formula	space group	case	functional	remark	result	measured
BiSbSe2Te	-	neutral point defect V_Se (next to 2 Bi and 1 Sb) in a sheet, calculated in a cell of 20 atoms	GGA-PBEsol	-	calculated maximum bandgap in the neighbourhood of the Fermi energy 0.387 eV; calculated HOMO-LUMO gap 0.387 eV	-
Ir	-	(0 0 1)-oriented surface, thickness t = 9.6 Å	GGA-PBEsol	-	surface energy σ 3.34 J m-2	-
Li3Mg5	Im-3m	-	GGA-PBE	-	D(E) averaged from about 0.4 eV below to about 0.4 eV above EF 0.358 states/eV per atom; mixing energy relative to Li and Mg in the Im-3m structure -65.21 meV atom⁻¹; maximum zone-centre phonon frequency ω_max of the modelled cell 323.3 cm-1	-
Cd2Hg3SeTe4	Cm	-	Stillinger-Weber (force field)	-	compression modulus 44 GPa	-
Ni2STe	R3m	sheet, 2 layers	DFT-LDA	-	D(E) averaged from about 0.2 eV below to about 0.2 eV above EF 0.635 states/eV per atom	-
NbW2	Fmmm	-	GGA-PBE	-	cell parameter a 3.214 Å; b-axis lattice constant 4.543 Å; length of lattice vector c 13.71 Å; mass per unit volume 15.28 g/cm3; ⟨dNN⟩ 2.749 Å; minimum atomic pair distance r_min 2.732 Å	-
IrNi2Au	Pmmm	(110) surface, 4.3 Å film	DFT-LDA	doubtful: it includes the strain energy of another functional's geometry	surface energy σ 2.47 J m-2	-
AuPdSn8	C222	(0 1 0)-oriented surface, thickness t = 17.7 Å	GGA-PBE	-	work function Φ 3.99 eV	-
Al2MgS4	R-3m	2D slab, 2L	PBE+D3(BJ)	-	electron effective mass m* 0.37 m_0	-
CGeSi8Sn6	Cm	-	PET-MAD-S 1.6 (machine-learned potential)	-	Hill-averaged shear modulus GH 34.00 GPa; VRH-averaged elastic modulus E 87.37 GPa; maximum zone-centre phonon frequency ω_max of the modelled cell 545.2 cm-1; νH 0.285; Vickers hardness predicted by an empirical model 5.134 GPa; longitudinal sound velocity vl (polycrystalline) 5.032 km s⁻¹	-
ordered Cs0.6K0.4Cl	P4/mmm	-	BLYP	-	calculated electronic band gap 5.03 eV	-
B2O3	R-3c	2D slab, number of layers: 1	HSE06@PBE	-	calculated electronic band gap 7.59 eV	bulk B2O3 (amorphous): optical gap 7.2 eV
GaO4ScZn	Imma	-	GGA-PBE	-	mass per unit volume 5.039 g/cm3; ⟨dNN⟩ 2.027 Å; cell parameter a 6.043 Å; b-axis lattice constant 6.179 Å; length of lattice vector c 8.615 Å; avg. distance from Ga to its 6 NNs 2.042 Å	-
Ag2Al6NiPt	Cm	-	SevenNet-0 (machine-learned potential)	-	compression modulus 112 GPa	-
L21 MgNi2Sn	-	-	MACE-MPA-0 (machine-learned potential)	-	formation enthalpy -0.28 eV atom⁻¹	-
MgHg2	I4/mmm	-	GGA-PBE	-	D(E) averaged from about 0.2 eV below to about 0.2 eV above EF 0.285 states/eV per atom; ⟨vF⟩ 10.27 10⁵ m/s	-